SrGe<sub>2</sub> (I4<sub>1</sub>/amd), spin-orbit: if heavy; linear response in r2SCAN; electron-phonon coupling λ: 1.03